Computed values

| Formula | Case | Theory | Remark | Result |
|---|---|---|---|---|
| wz-GaN with Hf and compensating vacancies on 12.5% and 4.17% of the cation lattice sites, respectively | zero stress, one Ga40Hf6N48 SQS supercell, coherent switching path through the planar layered-hexagonal structure | HSE06 on r2SCAN+rVV10 geometries | not checked against measurements | energy barrier to polarisation reversal, ΔE_b 309.9 meV per formula unit |
| Al-doped polar orthorhombic HfO2 (Pca2₁) with Al on 6.25% of cation sites and charge-compensating vacancies on 1.56% of O sites | (001) thin film, -1% epitaxial strain, one Hf30Al2O63 SQS supercell, lowest unconstrained path found for ferroelectric switching of 32 f.u. | r2SCAN+rVV10 | not checked against measurements; the path passes a structure below both polar states | energy barrier to polarisation reversal, ΔE_b 39.2 meV per formula unit |
| B-substituted wurtzite AlN (16.7% cation-site substitution) | (0001) layer under equibiaxial strain of -2%, one Al40B8N48 special quasi-random cell, domain-wall-free polarity inversion through the h-BN-like layered structure | HSE06 on r2SCAN+rVV10 geometries | not checked against measurements | energy barrier to polarisation reversal, ΔE_b 435.6 meV per formula unit |
| Er-substituted wurtzite GaN (4.17% cation-site substitution) | zero stress, one Ga46Er2N48 SQS supercell, coherent switching path through the planar layered-hexagonal structure | PBEsol | not checked against measurements | energy barrier to polarisation reversal, ΔE_b 432.2 meV per formula unit; energy of the switched state relative to the initial state, with the dopant sites unchanged 0.0 meV per formula unit; P_sp (half the switching charge along c) 131.1 μC/cm² |
| ferroelectric ZrO2 (space group Pca2_1) with yttrium on 12.5% of the cation sites filling contiguous a-normal cation layers in succession and compensated by vacancies on 3.12% of the oxygen sites | stress-free Zr28Y4O62 supercell, lowest-barrier unconstrained polarization reversal pathway found in 32 f.u. | r2SCAN | not checked against measurements; the polar phase is strongly distorted | energy barrier to polarisation reversal, ΔE_b 8.0 meV per formula unit |
| wurtzite GaN alloyed with Mg at 2.08% of the metal sites and O at 2.08% of the non-metal sites | zero stress, one Ga47MgN47O SQS supercell, coherent switching path through the planar layered-hexagonal structure | HSE06 on r2SCAN+rVV10 geometries | not checked against measurements | energy barrier to polarisation reversal, ΔE_b 468.5 meV per formula unit |
| B-substituted wurtzite Al0.67Sc0.33N (4.17% cation-site substitution) | cell relaxed to zero stress, single Al30Sc16B2N48 SQS, lowest-energy polarization inversion path found with no imposed uniformity, 48 f.u. | HSE06 on r2SCAN+rVV10 geometries | not checked against measurements | energy barrier to polarisation reversal, ΔE_b 45.4 meV per formula unit |
| polar orthorhombic (Pca21) HfO2 with Y on 3.12% of the cation sites, Sc on 3.12% of the cation sites and compensating vacancies on 1.56% of the O sites | stress-free, one quasi-random Hf30YScO63 cell, uniform polarization reversal with the polar and spacer layers swapping roles | r2SCAN+rVV10 | not checked against measurements; another path to the same state is lower | energy barrier to polarisation reversal, ΔE_b 100.3 meV per formula unit |